We ran r2SCAN on an O atom (bonded to 2 In and 2 Zn; 2.81 Å from the defect) at an O vacancy holding one H (charge +1; as H on metal; the missing O was bonded to 3 In and 1 Zn; nearest metals In at 2.2 Å, In at 2.5 Å, Zn at 2.5 Å, In at 2.5 Å and In at 3.0 Å) in amorphous phase of In-Ga-Zn-O with 1:3:6 cation stoichiometry (remark: such values missed their lab check; a learned potential made the glass) and found that its ¹⁷O QCC (C_Q) is 3.67 MHz and its EFG asymmetry parameter η is 0.32.